DFT results

Within PET-OMat-S (machine-learned potential), ordered Cd0.4Zn0.6S0.4Te0.6 (R3m, #160) is found to have a K0 of 45 GPa. intermetallic Sc3VIr12 (Im-3m, #229) was studied in PET-OMat-S (machine-learned potential), where its K0 equals 232 GPa. Within r²SCAN, intermetallic Pd2Pt6In (Imm2, #44) is found to have a K0 of 230 GPa. Bi3PS3 (P21/m, #11) was studied in PBEsol, where its K0 equals 45 GPa. Within rVV10, the calcium manganese iodide Ca2MnI6 (R-3, #148) is found to have a K0 of 18 GPa. Within PET-MAD-S 1.6 (machine-learned potential), ScHfZrZn3 (I4/mmm) is found to have a K0 of 95 GPa. ordered In0.25Al0.75P0.5Sb0.5 (Cm, #8) was studied in r²SCAN, where its K0 equals 65 GPa. Within PET-MAD-S 1.6 (machine-learned potential), Mo2Si3C5 (Imm2, #44) is found to have a K0 of 197 GPa. Within PBEsol, Hf2RuRh (P4/mmm) is found to have a K0 of 204 GPa. intermetallic CuZn2Al (I4/mmm, #139) was studied in PET-OMAD-S (machine-learned potential), where its K0 equals 114 GPa. Within PET-OMat-S (machine-learned potential), the titanium nickel phosphide TiNi4P2 (P42/mnm, #136) is found to have a K0 of 192 GPa. Mn5Fe (Cmmm) was studied in MACE-MPA-0 (machine-learned potential), where its K0 equals 152 GPa. Within PBEsol, the zirconium titanium boride ZrTiB (Cm, #8) is found to have a K0 of 139 GPa. Within SevenNet-l3i5 (machine-learned potential), intermetallic Ta2Ir2Au (P4/mbm, #127) is found to have a K0 of 229 GPa. intermetallic MgSc2Au2 (P4/mbm, #127) was studied in PET-OMat-S (machine-learned potential), where its K0 equals 84 GPa. Within rVV10, the titanium molybdenum selenide TiMoSe4 (Cm, #8) is found to have a K0 of 46 GPa.